DFT results

Crystal & Space group & Functional & ΔE$_{hull}$ [meV per atom] & Cohesive energy (E$_{coh}$) [eV atom⁻¹] & Crystallographic density D$_x$ [g/cc] \\
\hline
AlGaO$_3$ & Pna2$_1$ & r2SCAN & 27 & 5.66 & 5.00 \\